DFT results

1. amorphous Si3N4 with 4.3×10¹⁴ cm⁻² NH2 and 4.3×10¹⁴ cm⁻² NH, reaction N-H* + Hf(OiPr)4 → N-Hf(OiPr)3* + iPrOH (Hf(OiPr)4 = tetraisopropoxohafnium) at a full inhibitor layer of acetic acid (bound by AcOH + NH2* → C2H3O2* + NH3; 4.3 per nm²), less one molecule per cell,, 1.16 nm² cell: r²SCAN+rVV10 (remark: one patch of a glass that a learned potential made; the slab has a lower form) Bader atomic charge of the N atom taking part in the reaction, at the transition state -2.18 e, Bader atomic charge of the H atom taking part in the reaction, at the transition state 0.58 e, Bader atomic charge of the Hf atom taking part in the reaction, at the transition state 2.71 e, Bader atomic charge of the O atom taking part in the reaction, at the transition state -1.24 e
2. N-adatom 2×2 surface of GaN(0001), covered with H, reaction GaCl3(g) + H* → GaCl2* + HCl(g) (exchange with a surface group; the molecule's Cl atom bonds to the surface group's H atom, and the rest of the molecule stays on the surface) at a surface N adatom, 1.05 nm² cell: r²SCAN+rVV10 (remark: the saddle may be that of another motion) Bader atomic charge Q(N) of the reacting atom in the transition-state structure -1.54 e, Bader atomic charge Q(H) of the reacting atom in the transition-state structure 0.35 e, Bader atomic charge Q(Ga) of the reacting atom in the transition-state structure 1.54 e, Bader atomic charge Q(Cl) of the reacting atom in the transition-state structure -0.39 e
3. amorphous Ta2O5 surface bearing 4.7 OH groups per nm², reaction [C6H5N]H* + HfCl4 → [C6H5N]HfCl3* + HCl at a full inhibitor layer of aniline (bound by aniline + OH* → C6H6N* + H2O; 3.9 per nm²), 1.27 nm² cell: r²SCAN+rVV10 (remark: one patch of a glass that a learned potential made; the slab has a lower form) Bader atomic charge of the N atom taking part in the reaction, at the transition state -1.45 e, Bader atomic charge of the H atom taking part in the reaction, at the transition state 0.39 e, Bader atomic charge of the Hf atom taking part in the reaction, at the transition state 2.40 e, Bader atomic charge of the Cl atom taking part in the reaction, at the transition state -0.38 e
4. bare copper(111), reaction toluidine → C7H8N* + H* (by N-H scission; toluidine = p-toluidine), 0.88 nm² cell: r²SCAN+rVV10 Bader atomic charge of the N atom taking part in the reaction, at the transition state -1.12 e, Bader atomic charge of the H atom taking part in the reaction, at the transition state -0.03 e
5. amorphous SiO2 with 4.1 OH per nm², reaction [C4H12NSi]* + Mo(CO)6 → [C4H12NSi]Mo(CO)5* + CO at a full inhibitor layer of bis(dimethylamino)dimethylsilane (bound by SiMe2(NMe2)2 + H* → SiC4H12N* + C2H7N; 2.1 per nm²), 1.45 nm² cell: r²SCAN+rVV10 (remark: one patch of a glass that a learned potential made; the slab has a lower form) Bader atomic charge of the N atom taking part in the reaction, at the transition state -1.46 e, Bader atomic charge of the Mo atom taking part in the reaction, at the transition state 1.44 e, Bader atomic charge of the C atom taking part in the reaction, at the transition state 1.11 e
6. bare TiN(100), etch step *Ti + *NH2 + HBr(g) → *Ti-Br + NH3(g) (HBr turning NH2 into NH3; once the site has reacted with 2 HBr), 1.16 nm² cell: r²SCAN+rVV10 q_TS(N) of the reacting atom (Bader) -1.37 e, q_TS(Br) of the reacting atom (Bader) -0.30 e, q_TS(H) of the reacting atom (Bader) 0.26 e
7. AlN(0001) surface terminated by NH2 on three quarters of the top Al and by NH3 on the remaining quarter, reaction N-H* + MoCp2H2 → N-MoH2(C5H5)* + CpH (MoCp2H2 = bis(cyclopentadienyl)dihydridomolybdenum), 1.00 nm² cell: r²SCAN+rVV10 (remark: the polar slab has an unscreened field) Bader atomic charge of the N atom taking part in the reaction, at the transition state -1.51 e, Bader atomic charge of the H atom taking part in the reaction, at the transition state 0.09 e, Bader atomic charge of the Mo atom taking part in the reaction, at the transition state 1.42 e